DFT results

rev-vdW-DF2 predicts that Ca3STe2 [I4/mmm] has a calculated band gap of 1.49 eV. HSE06 gives Hf$_{2}$Mo$_{3}$VC$_{6}$ [No. 156] a calculated band gap of 0.00 eV. rMS-RPBEl predicts that chalcopyrite MgSnP$_{2}$ has a calculated band gap of 1.60 eV. HSE06 predicts that Ba$_{2}$LaNbO$_{6}$ [No. 148] (+1.6% biaxial strain parallel to (0001)) has a calculated band gap of 4.56 eV. HSE06 gives KGeO$_{3}$ [No. 99] a calculated band gap of 0.00 eV. HSE06 predicts that CsRbPb$_{2}$STe$_{2}$ [No. 8] ([001], [010] shear strain component = +5.4%) has a calculated band gap of 1.33 eV. r²SCAN gives NaSr$_{2}$Nb$_{3}$O$_{10}$ [No. 123] a calculated band gap of 2.02 eV. HSE06 gives ScAlN2 [P3m1] (-2.25% uniaxial strain along [11-20], other dimensions held) a calculated band gap of 4.39 eV.